Calculated properties

1. orthorhombic HgBrF (Pmmn): derived from perturbation theory for the dielectric response (r2SCAN) Δn (in-plane) 0.504
2. triclinic NbS2ICl (P-1): derived from perturbation theory for the dielectric response (r2SCAN) Δn (in-plane) 0.221
3. triclinic NbSe2I2 (P-1): derived from perturbation theory for the dielectric response (r2SCAN) Δn (in-plane) 0.081
4. triclinic YBr4O3Cl (P-1): derived from perturbation theory for the dielectric response (r2SCAN) Δn (in-plane) 0.656